When Hf2TiPt2NiAl3 (space group #38) is calculated with WC (remark: doubtful: it includes the strain energy of another functional's geometry), the energy of mixing ΔE_mix (reference states: Hf3Pt2NiAl3 and Ti3Pt2NiAl3, both in space group P-62m) is 10.66 meV per atom.